Computed values

[TM] antifluorite rubidium(I) oxide, (110) face, 19.0 Å film (remark: doubtful: it includes the strain energy of another functional's geometry): surface formation energy = 0.34 J m-2
[AM05] SrSc2O4 (Cmcm), Lu substituting for Sc, 1 in 12: theoretical widest DOS gap near the Fermi level EF = 2.732 eV, theoretical E_gap (HOMO-LUMO) = 2.732 eV
[MACE-MPA-0 (machine-learned potential)] RbKAg2Te2 (P-3m1, No. 164): elastic stiffness coefficient c44 = 7.95 GPa, Hill-averaged Poisson ratio = 0.259, longitudinal wave velocity of the polycrystalline aggregate = 2.790 km/s, aggregate shear-wave velocity VS = 1.591 km/s, elastic Debye temperature θD = 161.3 K
[r²SCAN] MnIr2Ni6 (P-1, No. 2), (010) face, 8.5 Å film (remark: not the ground state): magnetization M = 1.11 μB per atom
[HSE] TiMoMn4 (F-43m, No. 216), scandium on the titanium site, 1 in 4: mean density of states in a window of roughly ±0.4 eV centred on EF = 0.760 states/eV per atom
[GGA-PBEsol] dimagnesium germanide (P31m, No. 157), zinc on the magnesium site (4-fold site), 1 in 18: mean density of states in a window of roughly ±0.4 eV centred on EF = 0.240 states/eV per atom
[HSE] Pd8InAl2 (C2/m, No. 12), (100) face, 19.3 Å film: theoretical band gap = 0.00 eV
[PBEsol+SOC] Ca2MnN3 (P-1, No. 2): theoretical band gap = 0.00 eV
[r²SCAN] V5Al4 (I4/mmm, No. 139), (110) face, 6.1 Å film: work function Φ = 4.60 eV
[HSE] Ba2ZrTiO6 (Fm-3m, No. 225), neutral zirconium on the titanium site, 40-atom cell, from the pure elements (remark: doubtful: it includes the strain energy of another functional's geometry): formation energy E_f = -0.67 eV
[r²SCAN] TiNb3 (Fm-3m, No. 225), neutral vacancy on the niobium sublattice (next to 4 Nb and 4 Ti), 32-atom cell: average nearest-neighbor outward relaxation at the defect site = -0.166 angstrom, maximum change in position of a host atom = 0.242 angstrom
[TASK] Mg3Au2Ag2 (R-3m, No. 166), (11-20) face, 9.2 Å film: work function Φ = 3.78 eV
[r²SCAN] La2Ni2Ga (Cmmm, No. 65), neutral vacancy on the nickel sublattice, 30-atom cell: mean density of states in a window of roughly ±0.4 eV centred on EF = 0.755 states/eV per atom
[r²SCAN+rVV10] Rh7Co (Fm-3m, No. 225), iron on the cobalt site, 1 in 4 (remark: not the ground state): substitutional energy = -0.55 eV
[PET-MAD-S 1.6+D3(BJ) (machine-learned potential)] Na4TlI5 (Immm): lowest zone-center optical phonon frequency (negative if imaginary) = 22.54 cm^-1
[GGA-PBEsol] Ba2ZnAsSb (P2_1/m, No. 11): enthalpy of formation = -0.88 eV/atom